Simulation summary

1. AlIr [Pm$\bar{3}$m], Al substituting for Ir at the (110) antiphase boundary, 1/2[1$\bar{1}$1] shift, after a sideways translation away from the ideal geometry: RPBE on r2SCAN geometries (remark: not checked against measurements) ΔE$_{seg}$ (site adjacent to the fault plane, nearest position, negative = segregation favored) -0.908 eV
2. SiC [P6$_{3}$mc], boron substituting for carbon at a (0001) quadruple Shockley-type stacking fault, (4,4) in Zhdanov notation,, 4H polytype, Zhdanov symbol read towards the Si-terminated face, charge state q = -1: r2SCAN (VASP) (remark: not checked against measurements; uncertain by about 0.01 eV from the potential step across the fault) energy change on moving the guest from a bulk cubic site on its lower-energy side of the polar fault to the site nearest the fault plane (negative if bound) 0.203 eV, energy change on moving the guest from a bulk cubic site on its lower-energy side of the polar fault to the lowest-energy site near the fault (negative if bound) 0.132 eV
3. GaP [F$\bar{4}$3m], substitutional Ti on the Ga site at the (111) intrinsic stacking fault, net charge +1 e: r2SCAN (VASP) (remark: not checked against measurements; uncertain by about 0.005 eV from the potential step across the fault) dopant segregation energy at the site closest to the fault plane, taken from the side of the polar fault with the lower dopant energy, negative values meaning segregation is favored -0.081 eV
4. arsenic substituting for a single silicon atom 3.1 Å beneath the nickel-terminated (100) surface of delta-Ni$_{2}$Si, unit cell with b < a < c: RPBE on rescaled rev-vdW-DF2 geometries (remark: the same calculation in rev-vdW-DF2 missed its lab check on pure metals; run without spin, though it may be magnetic) segregation energy relative to the equivalent site 3.5 Å below the surface (negative if this site is favored) -0.05 eV